Task: estimate the DFT-r2SCAN result for MgTi [R-3m] (on the lattice of MgHf).
Answer: mean nearest-neighbour (NN) spacing 3.054 Å and average Ti-site bond length (12 nearest neighbors) 3.139 Å

Task: estimate the DFT-r2SCAN result for Rb2HgF4 [I4/mmm] (at 0.5 GPa).
Answer: directional harmonic mean hole mass ⟨1/mh*⟩⁻¹ 0.843 m₀

Task: estimate the DFT-PBEsol result for Ga6Sb5Bi [P-4m2, No. 115] (remark: doubtful: it includes the strain energy of another functional's geometry).
Answer: ΔHf -0.08 eV per atom

Task: estimate the DFT-PBEsol result for ordered Ta0.5Nb0.5C [P4/mmm, No. 123].
Answer: average volume per atom 11.0 Å³ per atom

Task: estimate the DFT-PBE result for TaNbCo4 [F-43m] (-2.4% uniaxial strain along [001], other dimensions held).
Answer: calculated band gap Eg 0.00 eV

Task: estimate the GLLB-SC result for Sr2SnTiO6 [Fm-3m, No. 225] (at 10 GPa) (remark: doubtful).
Answer: directional harmonic mean hole mass ⟨1/mh*⟩⁻¹ 1.565 m₀

Task: estimate the PET-OMAD-S (machine-learned potential) result for Ga3N2P [P3m1, No. 156].
Answer: average volume per atom 13.9 Å³ per atom

Q: What does DFT-PBEsol give for ordered Hf0.75Zr0.25Se2 [Amm2, No. 38]?
A: The average volume per atom is 23.0 Å³ per atom.

Task: estimate the DFT-r2SCAN result for In6Se7 [P21/m, No. 11] (biaxial ε∥ = +0.8%, (001) plane).
Answer: calculated band gap Eg 0.23 eV
As measured, unstrained In6Se7 (monoclinic, In6Te7 type, P21/m) has a band gap of 0.34 eV (indirect).

Q: What does DFT-PBE give for HfTa2C3 [P-3m1, No. 164] (-1.5% uniaxial strain parallel to [1-100])?
A: The average volume per atom is 11.3 Å³ per atom.

Q: What does rev-vdW-DF2 give for WCl6 [Im-3m]?
A: The ΔHf is -0.97 eV per atom.
Measurements on WCl6 (R-3) find a formation enthalpy of -602.5 kJ/mol, or -0.8921 eV/atom (298 K).

Q: What does DFT-PBEsol give for MnFe2Pt4Ni5 [Pmm2, No. 25] (-3% uniaxial strain parallel to [100])?
A: The distance from Ni to its farthest first-shell neighbor is 2.736 Å and the ⟨ε⊥⟩ is 1.182 %.

Task: estimate the DFT-PBEsol result for copper cobalt tin sulfide (Cu2CoSnS4) [Fmm2, No. 42] (+1% uniaxial strain parallel to [001]).
Answer: unit cell dimension a 7.510 Å, cell length b 7.538 Å, lattice constant c 10.59 Å, mass density 4.796 g cm⁻³, mean nearest-neighbour (NN) spacing 2.257 Å and minimum first-shell coordination distance d_min of Co 2.211 Å
Experiment gives unstrained Cu2CoSnS4 (tetragonal, I-42m) a density of 4.56 g/cm³ (calculated from lattice parameters, X-ray).

Task: estimate the DFT-PBEsol result for CaNb2O6 [R3].
Answer: mass density 4.680 g cm⁻³, mean nearest-neighbour (NN) spacing 1.958 Å, unit cell dimension a 10.24 Å, lattice constant c 11.32 Å and average first-shell bond length around the Ca site 2.588 Å
In experiments on CaNb2O6 (Pbcn), the density is 4.72 g/cm³.

Q: What does revPBE+D3(BJ) give for ordered ZnGa0.5Al1.5O4 [Cm, No. 8]?
A: The calculated band gap Eg is 2.49 eV.

Q: What does RPBE give for platinum diarsenide (PtAs2) [Pnnm, No. 58] (lattice fixed to that of NiAs2)?
A: The electronic density of states near the Fermi level (within about 0.2 eV) is 0.123 states/eV per atom.

Q: What does DFT-PBEsol give for AuHgPbP2 [Cm, No. 8]?
A: The ΔHf is -0.03 eV per atom.

Q: What does SevenNet-0 (machine-learned potential) give for ordered Sr0.5Ca0.5FeBi2 [P4mm, No. 99] (remark: not the ground state; without LO-TO splitting)?
A: The ω_max(Γ) is 173 cm^-1.

Task: estimate the GLLB-SC result for wurtzite gallium phosphide [P63mc, No. 186].
Answer: directional harmonic mean hole mass ⟨1/mh*⟩⁻¹ 0.283 m₀
In the lab, GaP (sphalerite, F-43m) shows a hole mass of 0.67 m_e.

Q: What does DFT-r2SCAN give for Ru2CoNiAl4 [Cmmm, No. 65] (biaxial ε∥ = -3%, (001) plane)?
A: The electronic density of states near the Fermi level (within about 0.2 eV) is 0.456 states/eV per atom, the total energy per atom referenced to zero strain is 27.14 meV atom⁻¹ and the direction-averaged in-plane stress σip (positive for tension) is -11.58 GPa.

Task: estimate the PET-OMat-S (machine-learned potential) result for YHfC4 [Pmmm, No. 47] (biaxial ε∥ = -0.5%, (001) plane).
Answer: average volume per atom 10.4 Å³ per atom

Q: What does PET-OMat-S (machine-learned potential) give for ZrNbHf2Si4 [Pmmm, No. 47]?
A: The average volume per atom is 17.4 Å³ per atom.

Task: estimate the DFT (LDA) result for ordered In0.5Ga0.5Se0.75Te0.25 [Cm, No. 8] (biaxial ε∥ = +2%, (100) plane).
Answer: total energy per atom referenced to zero strain 5.783 meV atom⁻¹ and direction-averaged in-plane stress σip (positive for tension) 1.657 GPa

Q: What does RPBE give for AlCo6Ge3Si3 [P-6m2, No. 187] (at 3 GPa) (remark: doubtful: the average over energy may be far from the value at the Fermi level itself, and can even change the other way)?
A: The electronic density of states near the Fermi level (within about 0.4 eV) is 0.533 states/eV per atom.